* CrWSi4 in F222: LAK (remark: doubtful: it includes the strain energy of another functional's geometry) mixing energy relative to CrSi₂ and WSi₂ in the Fddd structure 25.09 meV/atom